Simulation summary

formula	symmetry	theory	volume [Å³ per atom]
rubidium tetrafluorobromate	I4/mcm	r2SCAN+rVV10	18.9